First-principles data

aqueous half-reaction [Ru(C3H4N2)(H2O)5]³⁺ + e⁻ ⇌ [Ru(C3H4N2)(H2O)5]²⁺, ligand, in any protonation state: pyrazole by r²SCAN-D4/SMD//B3LYP-D4 with 12 explicit outer waters (remark: the method's mean absolute error on like measurements is 0.30 V) → standard half-cell reduction potential versus SHE -0.02 V